Computed values

crystal  system  functional  remark  bulk modulus K (VRH) [GPa]  shear modulus G (VRH) [GPa]
Al,Si-codoped m-HfO2 (P21/c), 12.5% Al and 6.25% Si per cation site, compensating V_O on 3.12% of O sites  zero stress, one Hf26Al4Si2O62 special quasirandom structure (SQS)  r²SCAN+rVV10  not checked against measurements  191  82
polar orthorhombic ZrO2 doped with 6.25% La (cation-site basis) with both compensating (1.56%) and uncompensated (1.56%) vacancies on the O sites  zero stress, one Zr30La2O62 special quasirandom structure (SQS)  DFT-HSE06  not checked against measurements  188  95